Simulation summary

| crystal | symmetry | theory | result |
|---|---|---|---|
| In4Mg3Y2 | No. 64 | r2SCAN | Mg–In nearest-neighbor distance 2.81 Å; Y–In nearest-neighbor distance 3.31 Å |
| Y4FeGa | P-1 | r2SCAN | smallest iron–iron separation d_min 2.45 Å; Y–Fe nearest-neighbor distance 2.81 Å; Y–Ga nearest-neighbor distance 3.03 Å |
| cobalt ludwigite (Co3O5B) | - | r2SCAN+U | B–O nearest-neighbor distance 1.36 Å; Co–O nearest-neighbor distance 1.92 Å |
| YCsSeS | No. 164 | r2SCAN+rVV10 | Y–S nearest-neighbor distance 2.79 Å; Y–Se nearest-neighbor distance 2.87 Å; Cs–S nearest-neighbor distance 3.47 Å |
| SnInNi3Se2 | No. 166 | r2SCAN | Ni–Se nearest-neighbor distance 2.28 Å; Ni–Sn nearest-neighbor distance 2.72 Å; Ni–In nearest-neighbor distance 2.81 Å |
| PtAc2SrO6 | No. 14 | r2SCAN | Pt–O nearest-neighbor distance 2.03 Å; Sr–O nearest-neighbor distance 2.39 Å; Ac–O nearest-neighbor distance 2.50 Å |
| Os2Gd3O10 | No. 2 | r2SCAN | Os–O nearest-neighbor distance 1.87 Å; Gd–O nearest-neighbor distance 2.29 Å |
| C17H19ClO | No. 2 | r2SCAN+rVV10 | H–O nearest-neighbor distance 0.97 Å; C–H nearest-neighbor distance 1.08 Å; smallest carbon–carbon separation d_min 1.39 Å; C–O nearest-neighbor distance 1.43 Å; C–Cl nearest-neighbor distance 1.82 Å |
| Ba8Rh3Ag2 | C2/m | r2SCAN | Ba–Rh nearest-neighbor distance 2.99 Å; Ba–Ag nearest-neighbor distance 3.37 Å |
| UBa2Na3O6 | No. 12 | r2SCAN+U | U–O nearest-neighbor distance 2.17 Å; Na–O nearest-neighbor distance 2.37 Å; Ba–O nearest-neighbor distance 2.66 Å |
| HgEuBr2 | No. 166 | r2SCAN+rVV10 | Eu–Br nearest-neighbor distance 3.00 Å; Hg–Br nearest-neighbor distance 3.82 Å |
| MnSc2GeC | No. 123 | r2SCAN | Mn–C nearest-neighbor distance 1.99 Å; Sc–C nearest-neighbor distance 2.24 Å; Sc–Ge nearest-neighbor distance 3.00 Å |
| AlGa4Mg | No. 12 | r2SCAN | smallest gallium–gallium separation d_min 2.62 Å; Ga–Al nearest-neighbor distance 2.76 Å; Mg–Ga nearest-neighbor distance 2.93 Å |
| Fe8Ti4GeSi3 | No. 166 | r2SCAN | Ti–Fe nearest-neighbor distance 2.42 Å; Fe–Si nearest-neighbor distance 2.44 Å; Fe–Ge nearest-neighbor distance 2.47 Å |
| Ga3CuPd4Ca2 | No. 115 | r2SCAN | Pd–Ga nearest-neighbor distance 2.47 Å; Pd–Cu nearest-neighbor distance 2.55 Å; Ca–Pd nearest-neighbor distance 3.09 Å |
| K2La2O(BO3)2 | P21/c | r2SCAN | B–O nearest-neighbor distance 1.36 Å; La–O nearest-neighbor distance 2.37 Å; K–O nearest-neighbor distance 2.67 Å |